First-principles data

## LaNO5SrTi2 (Pc, No. 7)
HSEsol results
ΔHf: -3.16 eV/atom

## AgAu2K2 (Immm, No. 71)
r2SCAN+rVV10 results
hyperbolic window width ΔE: 1.41 eV
metric chroma (C*): 9
CIE L*: 70
a* (CIE 1976 L*a*b*): 6
b* (yellowness/blueness): -7
minimum plasma frequency over polarization directions: 2.72 eV